First-principles data

According to r²SCAN+D3(BJ), HfPtS4 (P2/m) ((100) biaxial strain, ε = -1.5%) has a calculated Eg of 0.92 eV.